Simulation summary

LaNiSi2 (Cmcm) (r2SCAN structure, axes c < a < b) was studied in HSE06 + Boltzmann transport with a constant mean free path (remark: the same calculation in r2SCAN missed its lab check; so anisotropic that a polycrystal's value can lie far from the mean), where its Hall carrier density at 295 K from the absolute value of the average Hall coefficient equals 3.31 ×10²² cm⁻³ and its ratio of Hall mobility to mean free path (in nm) at 295 K equals 1.23 cm² V⁻¹ s⁻¹.

The reaction [C4H9S]* + MoO2Cl2 → Cl* + [C4H9S]MoO2Cl at a full inhibitor layer of butanethiol (bound by BuSH + OH* → C4H9S* + H2O; 5.2 per nm²), less one molecule per cell, on amorphous InGaZnO4 with 6.9 OH per nm² (1.16 nm² cell, gas at 10 Pa) was studied in transition-state theory on HSE06-D3(BJ)//r2SCAN+rVV10 (remark: not checked against measurements; an unconfirmed saddle; one patch of a glass that a learned potential made; the separated products may be too high; the slab has a lower form; with estimated vibrations), where its log10(r$_{net}$ / s⁻¹) per site at 250 °C, competing reactions neglected equals 3.6, its log10(r$_{net}$ / s⁻¹) per site at 400 °C, competing reactions neglected equals 3.1 and its log10(r$_{net}$ / s⁻¹) per site at 550 °C, competing reactions neglected equals 2.6.